DFT results

Compound; Space group; Case; Functional; Remark; Result; experiment
cubic Cl6Rb2Se; No. 225; Se-site W, substituted fraction x = 1/4; HSE; -; "theoretical energy of the lowest unoccupied state relative to the highest occupied state 1.587 eV; total magnetization of the cell 2 μ_B; maximum atom-resolved spin moment 1.559 μ_B"; -
monoclinic FeO6Ta2; No. 12; -; r²SCAN; -; maximum atom-resolved spin moment 3.641 μ_B; FeO6Ta2 (P42/mnm): ordered moment = 4.08 μB (for Fe)
monoclinic Se3Ti2 (010); No. 11; 8.8 Å thick film; r²SCAN+D3(BJ); -; γ_surf 0.99 J m-2; -
CuAl7; Cm; Ge substituting for Al (next to 8 Al and 4 Cu), 1 in 42; r²SCAN; -; substitutional energy 0.61 eV; -
monoclinic Al5Cu3 (100); No. 12; 4.6 Å thick film; GGA-PBEsol; -; theoretical Eg 0.00 eV; -
trigonal GeSi2; No. 164; Ge-site Sb (next to 4 Ge), substituted fraction x = 1/16; DFT-LDA; -; theoretical energy of the lowest unoccupied state relative to the highest occupied state 0.000 eV; -
monoclinic Mo3Se4Te4W; No. 8; nanosheet, thickness of 3 layers; DFT-LDA; -; theoretical Eg 0.43 eV; -
tetragonal GaNi2O4; No. 141; Ga-site Ge, substituted fraction x = 1/4; r²SCAN; -; "density of states within about 0.4 eV of the Fermi energy 0.364 states/eV per atom; spin polarization near EF 87.22 %; total magnetization of the cell 13 μ_B; maximum atom-resolved spin moment 1.446 μ_B"; -
PdF4; -; sheet; PBEsol+DMFT; -; "maximum long-time d-shell magnetic moment in the paramagnetic phase 0.000 μ_B; largest instantaneous d-shell magnetic moment 1.029 μ_B"; -
tetragonal AsKNa2S4; No. 121; -; r²SCAN; -; "theoretical largest gap near EF 2.352 eV; theoretical energy of the lowest unoccupied state relative to the highest occupied state 2.352 eV"; -
orthorhombic BaCa3Ge2 (110); No. 26; 4.3 Å thick film; GGA-PBEsol; -; γ_surf 0.68 J m-2; -
trigonal Mg3MnN3; No. 143; neutral Mn vacancy, 42-atom supercell; N12-SX; -; "theoretical energy of the lowest unoccupied state relative to the highest occupied state 1.273 eV; total magnetization of the cell 1 μ_B; maximum atom-resolved spin moment 1.716 μ_B"; -
monoclinic B3Cd5ClO9; No. 8; neutral Cd vacancy (next to 2 Cl and 4 O), 36-atom supercell; GGA-PBEsol; -; "mean outward relaxation of the nearest neighbours around the defect 0.095 Å; maximum host-atom displacement Δr_max 0.548 Å"; -
orthorhombic CdHg4Te7Zn2; No. 44; Te-site Se (site 3 of 7), substituted fraction x = 1/14; HSE; doubtful: it includes the strain energy of another functional's geometry; substitutional energy -0.17 eV; -
rhombohedral Al4As4SeZn; No. 160; -; GGA-PBEsol; -; atomic volume 22.8 Å3/atom; -
monoclinic AlCo3Si5 (100); No. 15; 11.4 Å thick film; GGA-PBEsol; -; theoretical Eg 0.00 eV; -
monoclinic C4Ge2Si5Sn; No. 6; neutral Si vacancy (site 3 of 5), 24-atom cell, μi = μi(pure element); mBEEF; doubtful: it includes the strain energy of another functional's geometry; defect formation energy -0.80 eV; -
SrAg6F8; R-3; neutral F vacancy (7-fold site), 30-atom cell; GGA-PBEsol; -; "mean outward relaxation of the nearest neighbours around the defect -0.255 Å; maximum host-atom displacement Δr_max 0.480 Å"; -
tetragonal Co5Mn (110); No. 123; 6.9 Å thick film; HSE; -; "spin polarization near EF -5.62 %; maximum atom-resolved spin moment 4.173 μ_B"; -
Pt4S5Te3; Pm; sheet, 1 layer; r²SCAN+D3(BJ)-ATM+SOC; doubtful: it includes the strain energy of another functional's geometry; enthalpy of formation -0.39 eV per atom; -
tetragonal CaCl2Cs2I2 (100); No. 139; 13.5 Å thick film; HSE03; -; electron affinity χ 1.40 eV; -
orthorhombic GeMg2O4; No. 55; neutral O self-interstitial, 28-atom supercell; WC; -; "theoretical largest gap near EF 3.010 eV; theoretical energy of the lowest unoccupied state relative to the highest occupied state 3.010 eV"; GeMg2O4 (spinel, Fd-3m): optical gap = 5.1 eV (film, spectroscopic ellipsometry)
NbRuP; Pnma; (001) surface, 7.1 Å film; HSEsol; -; density of states within about 0.2 eV of the Fermi energy 0.444 states/eV per atom; -
tetra-auricupride (AuCu); -; Au-site Co, substituted fraction x = 1/16; r²SCAN; -; substitutional energy 0.89 eV; -
Y2AuIn8; P4/mmm; neutral In vacancy (site 1 of 3), 33-atom cell; r²SCAN; -; density of states within about 0.4 eV of the Fermi energy 0.379 states/eV per atom; -
monoclinic As3Mo2P5W2; No. 8; neutral As vacancy (next to 2 Mo, 1 P and 1 W), 36-atom supercell; r²SCAN; -; "mean outward relaxation of the nearest neighbours around the defect 0.001 Å; maximum host-atom displacement Δr_max 0.213 Å"; -
tetragonal FePd9Zr2; No. 123; Zr-site Ta, substituted fraction x = 1/4; OFR2; -; "density of states within about 0.4 eV of the Fermi energy 0.401 states/eV per atom; spin polarization near EF -36.39 %; total magnetization of the cell 8.716 μ_B; maximum atom-resolved spin moment 3.436 μ_B"; -
SiGeC2; Cm; -; HSE; doubtful: it includes the strain energy of another functional's geometry; SiC–GeC mixing energy (P63mc endmembers as reference) 6.971 meV/atom; -
tetragonal Ag2InZn (100); No. 139; 4.1 Å thick film; GGA-PBEsol; -; γ_surf 0.86 J m-2; -
Fe4Co3; I4/mmm; -; MACE-MPA-0 (machine-learned potential); -; compression modulus 211 GPa; -
orthorhombic IrRu (001); No. 51; 9.4 Å thick film; HSE; -; workfunction 5.34 eV; -
trigonal NNbTa; No. 164; -; HSE; -; density of states within about 0.2 eV of the Fermi energy 0.349 states/eV per atom; -